Calculated properties

At the r2SCAN meta-GGA level, glassy In0.81W0.19O1.785 (remark: a learned potential made the glass) shows a static dielectric constant of 18.0.
At the a learned potential level, amorphous Si78Mg22 oxide shows a density of 2.306 g/cm³, a number density of 69.26 atoms/nm³ and a mean coordination of the cations of 4.106.
At the r²SCAN+rVV10 level, glassy Zn0.65Mg0.21Ga0.07W0.07O1.175 (remark: a learned potential made the glass) shows a density of 5.344 g/cm³, a Young's modulus of 95.7 GPa, a mean coordination of the cations of 4.39, a mean bond length of 1.975 Å and a formation energy of -1.93 eV/atom.
At the r2SCAN meta-GGA level, glassy Al0.8B0.2OxNy (N/(N+O) = 0.24) (remark: a learned potential made the glass) shows a static dielectric constant of 7.86.
According to r²SCAN with HSE06's shift, glassy As24Ge25Te51 (remark: a learned potential made the glass) has a refractive index at 1550 nm of 4.265.
According to r²SCAN+rVV10, glassy Sb17Se74Te9 (remark: a learned potential made the glass) has a density of 4.848 g/cm³, a Young's modulus of 16.7 GPa, a mean bond length of 2.545 Å and a formation energy of -0.00902 eV/atom.
At the r²SCAN with HSE06's shift level, amorphous Ge38Si27Te35 (remark: a learned potential made the glass; this method failed a lab check: Tauc gap, between like materials) shows a computed Tauc gap of 0.636 eV.
At the r²SCAN+rVV10 level, glassy Zn0.74Ga0.2W0.06O1.22 (remark: a learned potential made the glass) shows a density of 5.614 g/cm³, a Young's modulus of 83.9 GPa, a mean coordination of the cations of 4.30, a mean bond length of 1.954 Å and a formation energy of -1.72 eV/atom.
At the r²SCAN+rVV10 level, glassy AlOxNy (N/(N+O) = 0.5) (remark: a learned potential made the glass) shows a density of 3.103 g/cm³, a Young's modulus of 204 GPa, a mean coordination of the cations of 4.18, a mean bond length of 1.853 Å and a formation energy of -2.23 eV/atom.
At the r²SCAN with HSE06's shift level, glassy Ge30S13Se41Si16 (remark: a learned potential made the glass) shows a refractive index at 1550 nm of 2.959.
According to r²SCAN+rVV10, glassy Zn0.74Hf0.2Sn0.06O1.26 (remark: a learned potential made the glass) has a density of 6.555 g/cm³, a Young's modulus of 104 GPa, a mean coordination of the cations of 4.66, a mean bond length of 2.018 Å and a formation energy of -2.11 eV/atom.
At the r2SCAN meta-GGA level, glassy Al0.59Sr0.29Hf0.12O1.415 (remark: a learned potential made the glass) shows a static dielectric constant of 10.9.
According to r²SCAN+rVV10, non-crystalline ZTO (Zn:Sn = 52:48) (remark: a learned potential made the glass) has a density of 6.224 g/cm³, a Young's modulus of 119 GPa, a mean coordination of the cations of 5.12, a mean bond length of 2.038 Å and a formation energy of -1.69 eV/atom.
According to r²SCAN+rVV10, glassy As6Ge5Se89 (remark: a learned potential made the glass) has a density of 4.219 g/cm³, a Young's modulus of 10.7 GPa, a mean coordination of 2.16, a mean bond length of 2.374 Å and a formation energy of 0.0293 eV/atom.
At the r²SCAN+rVV10 level, glassy Hf0.35Si0.34Ta0.31O2.155 (remark: a learned potential made the glass) shows a density of 6.323 g/cm³, a Young's modulus of 90.7 GPa, a mean coordination of the cations of 5.20, a mean bond length of 1.926 Å and a formation energy of -3.20 eV/atom.
According to a learned potential, amorphous Ge21Se79 has a density of 3.948 g/cm³, a number density of 30.62 atoms/nm³ and a mean coordination of 2.423.
According to r²SCAN+rVV10, glassy Si0.88B0.12O1.94 (remark: a learned potential made the glass) has a density of 2.106 g/cm³, a Young's modulus of 58.6 GPa, a mean coordination of the cations of 3.88, a mean bond length of 1.598 Å and a formation energy of -2.91 eV/atom.
At the r²SCAN with HSE06's shift level, glassy Ti0.64Zr0.36O2 (remark: a learned potential made the glass) shows a computed Tauc gap of 4.12 eV and a refractive index at 633 nm of 2.349.
At the r²SCAN with HSE06's shift level, amorphous As35Ge15Te50 (remark: a learned potential made the glass) shows a refractive index at 1550 nm of 4.289.
At the r²SCAN with HSE06's shift level, glassy Si0.66N0.29H0.05 (density 2.686 g/cm³) (remark: a learned potential made the glass; this method failed a lab check: refractive index) shows a refractive index at 633 nm of 3.443.
At the r2SCAN meta-GGA level, amorphous La55Si29Hf16 oxide (remark: a learned potential made the glass) shows a static dielectric constant of 17.1.
At the r²SCAN with HSE06's shift level, glassy In0.4Sn0.37Ga0.23O1.685 (remark: a learned potential made the glass) shows a refractive index at 633 nm of 2.063.
According to r²SCAN with HSE06's shift, glassy Si0.61Ti0.24Li0.15O1.775 (remark: a learned potential made the glass) has a computed Tauc gap of 4.80 eV and a refractive index at 633 nm of 1.669.
At the r²SCAN with HSE06's shift level, glassy Al0.5La0.28Nb0.22O1.72 (remark: a learned potential made the glass) shows a computed Tauc gap of 4.63 eV and a refractive index at 633 nm of 1.923.